DFT results

Crystal; System; Method; Interatomic distance r(Ge-O) for the bond to the departing group [Å]; Magnitude of the imaginary wavenumber [cm-1]
second transition state in the aqueous cleavage of the Ge-O bond of GeH(SiH3)2-OH (a cluster model of SiGe) by OH⁻; "3 further explicit waters, etchant at 1 mol/L, associative path; at this point: Ge-O breaks and H transfer"; B3LYP-D4/C-PCM; 2.491; 830